Computed values

According to r2SCAN meta-GGA, a neutral C-on-Al antisite (C_Al) in Al1 C1 Mo1 Ti1 (P63mc) (32-atom cell) has a density of states within about 0.4 eV of the Fermi energy of 0.445 states/eV per atom. At the HSE06 hybrid DFT level, O at the N position (O_N) (next to 6 Nb) in Hf1 N6 Nb3 Ta2 (P-6m2) (1 in 24) shows a density of states within about 0.4 eV of the Fermi energy of 0.140 states/eV per atom. According to DFT (PBEsol), Ta substituting for Fe in bcc Fe (Im-3m) (1 in 32) has a density of states within about 0.4 eV of the Fermi energy of 0.872 states/eV per atom, a spin polarization P close to the Fermi level of 29.77 %, a total magnetic moment per cell of 66.63 μB and a max. atomic spin moment m_s of 2.379 μB. At the DFT (PBEsol) level, Bi at the Ge position (Bi_Ge) in Ge1 N1 Ta3 (Cmcm) (1 in 6) shows a density of states within about 0.4 eV of the Fermi energy of 0.443 states/eV per atom. At the DFT (PBEsol) level, Bi at the Se position (Bi_Se) (next to 1 Sn and 2 Ta) in a sheet of S1 Se3 Sn1 Ta1 (16.7% Bi) shows a density of states within about 0.4 eV of the Fermi energy of 0.300 states/eV per atom. According to DFT (PBEsol), CrMn2Ni5 (I4/mmm) (remark: doubtful) has a density of states within about 0.4 eV of the Fermi energy of 1.011 states/eV per atom, a spin polarization P close to the Fermi level of 4.60 %, a Hill-averaged shear modulus G_H of 106.9 GPa, an aggregate Young's modulus Y (VRH) of 271.8 GPa, an elastic constant C11 of 375.4 GPa and an elastic constant C12 of 58.99 GPa. According to OFR2, As2 Nb1 Si2 Ti1 (P4mm) has a density of states within about 0.4 eV of the Fermi energy of 0.308 states/eV per atom. According to MGGAC, Cd at the In position (Cd_In) (6-fold site) in In1 Se1 (Pmmn) (1 in 12) has a density of states within about 0.4 eV of the Fermi energy of 0.105 states/eV per atom. At the r2SCAN meta-GGA level, Al at the B position (Al_B) in B1 Ni2 (I4/mcm) (25% Al) (remark: doubtful: the k-mesh, or the interpolation on it, may be too coarse) shows a density of states within about 0.4 eV of the Fermi energy of 0.632 states/eV per atom. At the HSE12 level, Al1 B6 Nb7 (P-1) (far pair) shows a density of states within about 0.4 eV of the Fermi energy of 0.194 states/eV per atom. According to r2SCAN meta-GGA, a neutral Ru-on-Ir antisite (Ru_Ir) (next to 12 Ir) in Ir7 Ru1 (Fm-3m) (32-atom cell) has a density of states within about 0.4 eV of the Fermi energy of 0.917 states/eV per atom. At the TM level, Pb at the Ti position (Pb_Ti) in Au4 Ti1 (C2/m) (1 in 6) shows a density of states within about 0.4 eV of the Fermi energy of 0.510 states/eV per atom. At the MS2 level, VMo (Pm-3m) shows a density of states within about 0.4 eV of the Fermi energy of 0.869 states/eV per atom. According to HISS, Pb at the Ge position (Pb_Ge) in Cu2Sb-type MnAlGe (P4/nmm) (1 in 8) has a density of states within about 0.4 eV of the Fermi energy of 0.291 states/eV per atom, a spin polarization P close to the Fermi level of -13.80 %, a total magnetic moment per cell of 31.48 μB and a max. atomic spin moment m_s of 4.228 μB. At the DFT (PBEsol) level, Sc5Pd2Au (I4/mcm) shows a density of states within about 0.4 eV of the Fermi energy of 1.154 states/eV per atom. According to DFT (PBEsol), Cu3 Ga8 Ge4 (C2) has a density of states within about 0.4 eV of the Fermi energy of 0.312 states/eV per atom and an energy relative to the composition-weighted average of CuGe4 and CuGa4 in their P3121 forms of -27.22 meV/atom.